Calculated properties

reaction Al(CH3CH(CH2)CH3)2* + ZrCpCl3* → Al(CH3CH(CH2)CH3)2Cl* + ZrCpCl2* on Al-terminated D023-ZrAl3(110)
functional: rev-vdW-DF2
remark: this method missed its lab check; only an estimate, as no saddle converged
E_act vs. separately adsorbed reactants: 0.31 eV

H2O* + Cl* → HCl* + OH* over Mo(321) at an Cl precoverage of 7.2 per nm², in-plane cell area 1.11 nm²
functional: RPBE//rev-vdW-DF2
E_act vs. separately adsorbed reactants: 0.86 eV
activation energy of the reverse reaction from the separately adsorbed products: 0.45 eV